Computed values

[r2SCAN] Si diffusion along the Σ5 (001) twist grain boundary in bcc W (remark: this method missed its lab check): Q along [310] (formation + migration) = 2.57 eV, Q along [-130] (formation + migration) = 2.57 eV, change in diffusion activation energy from bulk to boundary (direction of lowest activation energy) = -2.69 eV, ΔQ + E_seg for the direction of lowest activation energy, with ΔQ = Qgb − Q_bulk = -4.31 eV
[ωB97M-V/SMD//B3LYP-D4] third transition state in the aqueous cleavage of the Hf-O bond of Hf(OSiH3)2(OH)-OSiH3 (a cluster model of a silicate of Hf) by HF, 3 further explicit waters, etchant at 1 mol/L, a path on which the metal first binds the new group; at this point: Hf-O breaks: WBI(Hf–O_leaving) = 0.10, intrinsic atomic orbital partial charge on the central hafnium atom = 1.74 e, partial charge on the leaving oxygen from intrinsic atomic orbital analysis = -0.88 e
[LAK on r2SCAN geometries] amorphous In-Ga-Zn oxide (In:Ga:Zn = 1:3:2), O atom (bonded to 2 Ga and 1 Zn; 3.37 Å from the defect) at interstitial H (charge +1; as a hydroxyl; nearest metals Zn at 2.3 Å, In at 2.6 Å, Ga at 2.8 Å, Zn at 2.9 Å and Ga at 2.9 Å) (remark: such values missed their lab check; a learned potential made the glass; includes a lasting rearrangement of the glass): NQCC C_Q for ¹⁷O = -5.07 MHz
[r2SCAN ΔSCF on r2SCAN+rVV10 geometries] bare Co(0001), surface Co atom (bonded to 9 Co, and to O of the adsorbate; 0.1 Å above the adsorbate-free surface's top heavy atom; one of 4 alike) beside the adsorbed product of the step O2 → O* + O* (O2 dissociates at its O-O bond), coverage 1.19 per nm² (remark: the product may have lower forms; about the mean of a spin-split line): Co 2p3/2 relative binding energy (substrate line set to zero) = 0.06 eV, initial-state term of ΔEB(Co 2p3/2) relative to the substrate line = 0.05 eV, final-state (screening) contribution to the Co 2p3/2 binding energy shift from the substrate line = 0.01 eV
[optB86b-vdW on r2SCAN geometries] vanadium aluminum carbide [P63/mmc], vacancy-mediated bismuth diffusion, on the Al sublattice, in a pair with one Al vacancy (remark: the same calculation in r2SCAN missed its lab check; may not be converged with the cell's size; diffusion in real samples may be far faster): Q with thermal equilibrium vacancies (relative to bulk Al) = 3.09 eV
[HSE06 on r2SCAN geometries] amorphous oxide of In and Ga in the atomic ratio 1:2, In atom (bonded to 7 O; to 6 O without the defect; 3.79 Å from the defect) at an O vacancy holding one H (charge -1; as H on metal; the missing O was bonded to 1 In and 2 Ga; nearest metals Ga at 1.6 Å, In at 1.7 Å, Ga at 2.1 Å, Ga at 3.2 Å and Ga at 3.8 Å) (remark: such values missed their lab check, which had only other elements; a learned potential made the glass; metals trap two of the electrons, and in HSE06 such forms are almost never as stable as charge +1): QCC C_Q for In-115 = 246 MHz
[r2SCAN+rVV10] hydroxylated m-HfO2(-111) surface (OH coverage: 2.3 nm⁻² terminal, 2.3 nm⁻² bridging), band of the symmetric Hf-O stretch of OH bonded to two Hf (one mode per cell) at the reacting site after the step O-H* + MoOCl4 → O-MoOCl3* + HCl, supercell cross-section 1.3 nm² (remark: not checked against measurements; other bonds also changed, which the equation doesn't show; the product may have lower forms; less sure, as it couples to atoms that were held): infrared band strength per cell for out-of-plane polarisation = 3.9 km/mol
[DD-RSH-CAM] anosovite-type tantalum(V) nitride, manganese substituting for tantalum, occupying 8f with 6 N neighbours at an average 2.09 Å (remark: a lower state may be missing; less sure for a partly filled d or f shell; this method missed its lab check): (-2/-1) CTL above the VBM = 1.00 eV, (-2/-1) CTL below the CBM = 1.31 eV
[ωB97M-V//r2SCAN+rVV10] hydroxylated anatase TiO2(001) with 4.7 terminal OH/nm², reaction OH* + MeSO3H → O3SMe* + H2O (surface group's replacement), periodic surface cell, 1.28 nm² (remark: not checked against measurements; a higher saddle may lie on the way; the saddle covers only a later part of the step): Ea (relative to the path's starting point) = 0.15 eV, relative energy of the transition state (zero = separated reactants) = -1.28 eV, energetic span of the reaction path, desorption included (largest rise from any state to a later one) = 0.81 eV
[DLPNO-CCSD(T)/CBS//B3LYP-D4 plus ωB97M-V/SMD solvation] aqueous oxidation of the Si-Si bond of SiF3-SiH2CH3 (a cluster model of carbon-doped silicon) by HO2⁻, reactants plus 3 explicit H2O, etchant conc. 1 M, multistep oxidative route (remark: this method missed its lab check; another path, with a much lower barrier, may be taken instead): ΔG‡ at 25 °C (maximum rise in G from the reactants or any prior minimum) = 22.3 kJ mol⁻¹, log₁₀(k_TST/s⁻¹) per bond (25 °C, [etchant] = 1 M) = 8.9
[ωB97X-D3(BJ)] saddle point for the gas-phase Pt(CH2CHCH2)2 + HI → Pt(CH2CHCH2)I + CH3CHCH2 protonolysis reaction, singlet PES, step 1/2: H-C bond distance (bond that forms during the reaction) = 2.41 Å, Mayer bond order of the H–C bond formed in the reaction = 0.07
[harmonic transition-state theory on RPBE//rev-vdW-DF2] CH3CH2I* → CH3CHI* + H* on Mo(110) precovered with 10.7 F/nm², cell cross-section 1.12 nm^2 (remark: the layer has a lower arrangement that the search missed; the layer rearranges into a higher form than its reference, and a lower one may exist; any barrier to entering the layer is left out): decadic logarithm of the reactive sticking coefficient at 300 °C in the absence of blocking by the layer = -17.4
[RPBE ΔSCF on r2SCAN+rVV10 geometries] 0.25 ML O(hcp)/Ru(0001)-(2×2), surface Ru atom (bonded to 9 Ru, and to N of the adsorbate; 1.1 Å below the adsorbate-free surface's top heavy atom; one of 2 alike) beside intact adsorbed SiH2(NMe2)2, coverage 0.99 × 10¹⁴ cm⁻² (remark: its lab check passed, but had no case like this; at best metastable, as a reacted form is lower; a bond of the surface opens): Ru 3d5/2 core-level binding energy (CLBE, Fermi-level reference, aligned to one measured peak) = 279.74 eV, Ru 3d5/2 relative binding energy (substrate line set to zero) = -0.26 eV
[rev-vdW-DF2] β-Si3N4(0001) (NH2: 6.0 nm⁻², NH: 6.0 nm⁻²), band of the antisymmetric Ru-C stretch of CH bonded to two C and Ru (mixed with the skeletal bend at CH bonded to two C and Ru; one mode per cell) at the reacting site after the step Ru(chd)(CO)3 → Ru(chd)(CO)2* + CO (chd = 1,3-cyclohexadiene), supercell cross-section 1.5 nm² (remark: such values missed their lab check in r2SCAN+rVV10; the product may have lower forms): band position (harmonic approximation) = 319 cm-1
[ωB97M-V/C-PCM//B3LYP-D4] aqueous Si-O bond cleavage by F⁻ in the silylated oxide or low-k film cluster model Si(OH)3-OSi(CH3)3, explicit solvation by 3 further H2O, 1 mol dm⁻³ etchant, by an associative mechanism (remark: this method missed its lab check; the change with temperature is unreliable): log₁₀(k_TST/s⁻¹) per bond (80 °C, [etchant] = 1 M) = 0.5
[rev-vdW-DF2] surface reaction CH3CH2I_ads → CH2CH2I_ads + H_ads on Ir(111) with 2.9 × 10¹⁴ cm⁻² of preadsorbed CH2CHCH2, cell cross-section 1.03 nm^2 (remark: the layer rearranges into a higher form than its reference, and a lower one may exist; further bonds break past the saddle): C-H bond length in the transition state (breaking bond) = 1.27 Å, magnitude of the imaginary frequency at the transition state in the rigid-slab approximation = 197 cm-1, q_ads(TS), net Bader charge = 0.12 e, zero-point energy correction to the forward activation energy = -0.16 eV